Q: What does SCAN give for ordered CsK0.5Rb0.5Te2Se (Cm) (remark: doubtful: it includes the strain energy of another functional's geometry)?
A: The alloy formation enthalpy from the Cm parent compounds Cs2KRbTe6 and Cs2KRbSe6 is 50.04 meV/atom.